Calculated properties

When tetragonal ordered Sc0.5In0.5N in #123 is calculated with DFT (LDA) (remark: doubtful), the reciprocal of the direction-averaged inverse hole effective mass is 0.525 m_e.
We ran MACE-MPA-0 (machine-learned potential) on ScAlN2 in P-3m1 and found that its volume per atom is 10 Å³ per atom.
We ran DFT-r2SCAN on tetragonal HgIn2Se4 in #82 (+1.5% (001) biaxial strain) and found that its lowest zone-center optical phonon frequency (negative if imaginary) is 42.70 cm-1.
When PbGe in F-43m is calculated with PET-OMAD-S (machine-learned potential), the incompressibility is 39 GPa.
When rhombohedral Al3N7Sc4 in #166 (+2% (0001) biaxial strain) is calculated with DFT-PBEsol, the theoretical smallest direct gap is 1.627 eV.
When BiSb3Se2Te4 in Cm (+0.75% uniaxial strain along [010]) is calculated with PET-MAD-S 1.6+D3(BJ) (machine-learned potential), the volume per atom is 31 Å³ per atom.
When cubic AgAl3 in #221 is calculated with DFT-PBEsol, the density is 4.776 g/cm^3, the ⟨d_NN⟩ is 2.852 angstrom, the a-axis length is 4.034 angstrom and the average distance from the Al site to its 12 nearest neighbors is 2.852 angstrom.
When tetragonal Cl3Cs2Ge2I3 in #115 is calculated with DFT-PBEsol, the electron effective mass is 0.12 m_e.
We ran PBE0 on cubic Hf3O8Sn in #215 and found that its theoretical electronic band gap is 6.2 eV.
We ran MACE-MPA-0 (machine-learned potential) on trigonal N3TiVZr in #156 (-2% (11-20) biaxial strain) and found that its volume per atom is 10 Å³ per atom.
When orthorhombic Ru3TaTi2 in #65 is calculated with DFT-PBEsol (remark: doubtful), the electronic density of states near the Fermi level (within about 0.4 eV) is 0.578 states/eV per atom.
We ran DFT (LDA) on trigonal CSi7 in #156 (remark: doubtful: it includes the strain energy of another functional's geometry) and found that its formation energy per atom is 0.2 eV atom⁻¹.
We ran DFT-PBE on rhombohedral C2N2Ti3V in #166 (uniaxial strain ε = +0.8% along [0001]) and found that its electronic density of states near the Fermi level (within about 0.2 eV) is 0.413 states/eV per atom, its strain energy per atom is 0.822 meV/atom and its uniaxial stress (tension positive) is 3.509 GPa.
We ran DFT-PBEsol on tetragonal ordered Hf0.5Zr0.5Se2 in #115 and found that its density is 7.021 g/cm^3, its ⟨d_NN⟩ is 2.661 angstrom, its a-axis length is 4.572 angstrom, its unit cell dimension c is 6.625 angstrom and its average distance from the Se site to its 2 nearest neighbors is 2.661 angstrom.
We ran DFT-PBEsol on hexagonal BaGe3O9Sn in #188 (remark: doubtful) and found that its reciprocal of the direction-averaged inverse hole effective mass is 4.342 m_e.
When Li4MnCo3O8 in R-3m (-1% biaxial strain in the (0001) plane) is calculated with DFT-PBE (remark: doubtful: the average over energy may be far from the value at the Fermi level itself, and can even change the other way), the spin polarization near E_F is -74.62 %.
When monoclinic O6Si2Sn in #5 (uniaxial strain ε = +1% along [100]) is calculated with rigid-ion Morse (force field), the strain energy per atom is 0.206 meV/atom and the uniaxial stress (tension positive) is 0.495 GPa.
We ran DFT-r2SCAN on orthorhombic ordered Sn0.25Si0.75O2 in #65 (+1.12% [010]/[001] shear strain) and found that its ⟨d_NN⟩ is 1.801 angstrom, its shortest O–X distance (X in the first shell) is 1.761 angstrom and its longest O–X distance (X = first-shell neighbor) is 2.173 angstrom.
We ran DFT-r2SCAN on orthorhombic Cs4Ge3S3 in #42 (with the lattice vectors of Cs4Si3S3) (remark: doubtful) and found that its electronic density of states near the Fermi level (within about 0.2 eV) is 0.262 states/eV per atom.
We ran SCAN on trigonal ordered Al0.5Ga0.5Bi in #156 and found that its theoretical electronic band gap is 0.0 eV.
When monoclinic Hf2N2O in #8 (+6.75% [010]/[100] shear strain) is calculated with DFT-PBE, the electron effective mass is 1.19 m_e.
When cubic O6Pb2SnTi in #225 is calculated with DFT-PBE, the reciprocal of the direction-averaged inverse hole effective mass is 0.537 m_e.
We ran DFT (LDA) on hexagonal C6Cd in #191 (with the lattice vectors of SnC6) (remark: doubtful: so small a gap may close between the k-points) and found that its theoretical electronic band gap is 0.0 eV.
We ran r²SCAN+rVV10 on MnBr2 in C2/m and found that its total magnetic moment per atom is 0.0 Bohr magnetons per atom.